DFT results

| compound | symmetry | system | functional | remark | result |
|---|---|---|---|---|---|
| monoclinic hafnium dioxide | P2_1/c, monoclinic | strontium dopant on a hafnium site, N↑ − N↓ equivalent to 0 μB at q = 0 and 1 μB at q = -1, higher-lying local minimum at q = 0 | HSE06 | one charge is never the lowest (negative U) | mass-weighted displacement ΔQ between charge states 0 and -1 5.06 amu^½ Å; largest shift in atomic position between the relaxed 0 and -1 charge states 0.55 angstrom |
| otherwise hydrogen-saturated 2×1 silicon (001) surface | - | band of the rock of GeH3 bonded to Ge (2 modes per cell) at the reacting site after the step GeH4(g) → GeH3* + H* (at the two atoms of one dimer (bare Ge and bare Ge)), 2.4 nm² per periodic cell | r2SCAN+rVV10 | not checked against measurements; this method's intensities are noisy on Si and Ge, and weak ones by twofold or more; the product may have lower forms | absolute IR intensity A per cell (E-field perpendicular to the surface) 1.5 km/mol |
| Rh(CH3C(O)CHC(CH2)O)(acac)2 adsorbed on Rh(111) precovered with 23.5 B per nm² | - | 1.57 nm² cell, acac: acetylacetonate | rev-vdW-DF2 | the surface itself rearranges; the layer rearranges into a higher form than its reference, and a lower one may exist; the layer has a lower arrangement that the search missed; the search may have missed a lower arrangement of the layer | net charge of the adsorbed species by Bader analysis -2.86 e; change in work function due to adsorption -1.47 eV; largest harmonic frequency of the adsorbed species 3105 1/cm |
| EtOH adsorbed on bare bixbyite Y2O3(111) | - | coverage 0.52 per nm², intact | ωB97M-V//r2SCAN+rVV10 | at best metastable, as a reacted form is lower in r2SCAN+rVV10 | electronic adsorption energy ΔE_ads, exothermic negative -1.31 eV |
| perovskite-type CaTiO3 in which tin replaces 5 of the titanium atoms in 8 formula units | - | one SQS supercell relaxed to zero stress, P1 symmetry, pseudocubic a ≤ b ≤ c | LDA | not checked against measurements; includes local shifts around the defects | mean polar off-centring of titanium along the a axis 0.045 angstrom; average Ti polar off-centering along b 0.001 angstrom; avg. Ti polar shift ∥ c 0.053 angstrom |
| LuNi2Ge2 | I4/mmm | r2SCAN structure | PBEsol | - | (ρ₀λ)_a, constant mean free path 12.2 ×10⁻¹⁶ Ω m²; product of bulk resistivity and electron mean free path for current along c, with constant mean free path 8.39 ×10⁻¹⁶ Ω m²; ρλ product (constant mean free path, from the direction-averaged conductivity) 10.6 ×10⁻¹⁶ Ω m² |
| bare Cu(111) | - | reaction [C4H9S]* + Hf(NEtMe)4 → NEtMe* + [C4H9S]Hf(NEtMe)3* (Hf(NEtMe)4 = tetrakis(ethylmethylamido)hafnium) at a full inhibitor layer of butanethiol (bound by BuSH → C4H9S* + ½ H2; 6.1 per nm²), less one molecule per cell,, 1.48 nm² cell, gas at 10 Pa | transition-state theory on r2SCAN+rVV10 | not checked against measurements; a higher saddle may lie on the way; a product has no bond to the surface, and might desorb; a surface atom is drawn up, over an unknown barrier; an inhibitor lifts off the surface, over an unknown barrier; an unconfirmed saddle; the product can fall back, so it assumes a further step that takes 1 s; the separated products may be too high; with estimated vibrations | log₁₀ of the net reaction rate per surface site (s⁻¹) at 150 °C, side reactions ignored -40.3; log₁₀ of the net reaction rate per surface site (s⁻¹) at 250 °C, side reactions ignored -35.8; log₁₀ of the net reaction rate per surface site (s⁻¹) at 350 °C, side reactions ignored -32.7 |
| the reaction 15 CuAl2(s) + Al(CH3CH(CH2)CH3)3(g) → 4 Al4C3(s) + 15 CuAl(s) + 27/2 H2(g) | - | - | rev-vdW-DF2 | this method missed its lab check, putting depositions too far uphill | ΔE_rxn (electronic) -0.11 eV; reaction free energy at 200 °C with each gas at 1 bar -8.96 eV; reaction free energy at 300 °C with each gas at 1 bar -10.18 eV; reaction free energy at 400 °C with each gas at 1 bar -11.41 eV |